- O₂ as a molecular interstitial in a low-density model of amorphous InGaZnO₄ at 5.24 g/cm³, at the edge of a void, where it stays an S = 1 O₂ molecule at net charge 0, neither O attached to a metal atom: HSE06 (relaxed in HSE06) (remark: a learned potential made the glass; not checked against measurements, and a related check on crystals missed; one site in one model) (0/2-) thermodynamic transition level below the conduction band edge 0.34 eV, (0/-) thermodynamic transition level below the conduction band edge 0.30 eV, (-/2-) thermodynamic transition level below the conduction band edge 0.39 eV
- Mo(CH2CHCH2)Cp(CO)2 adsorbed on Mo(321): rev-vdW-DF2 (remark: some starts fell apart, so it may be short-lived) longest carbon-carbon bond length in the adsorbate 1.47 Å, length of the longest C-O bond within the adsorbed species 1.32 Å
- P21/c-phase Hf₀.₅Zr₀.₅O₂ with 6.25% of cation sites Ga, 6.25% of cation sites Sc and 3.12% of O sites vacant to compensate charge, zero stress, one Hf₁₄Zr₁₄Ga₂Sc₂O₆₂ special quasirandom structure (SQS): DFT (PBEsol) (remark: not checked against measurements) shortest lattice parameter of the pseudocubic cell 5.097 Å, median of the three pseudocubic lattice parameters 5.166 Å, max(apc, bpc, cpc) 5.271 Å
- amorphous indium-gallium oxide (3:1 In:Ga), O atom (neighbours Ga at 1.83 Å (which has 4 O), In at 2.12 Å (5 O), In at 2.14 Å (6 O); 3.62 Å from the defect) at an O vacancy (charge 0; the missing O was bonded to 2 In and 1 Ga; nearest metals Ga at 1.6 Å, In at 2.0 Å, In at 2.6 Å, In at 2.9 Å and In at 3.7 Å), broadening width 1 eV, energies corrected to reproduce the experimental peak in ZnO: LAK with a full core hole on r2SCAN geometries (remark: not checked against measurements; a learned potential made the glass) O K-edge σ_abs at peak 1 of 2 1.13 Mb, O K-edge absorption cross section at the 2nd of 2 peaks 0.82 Mb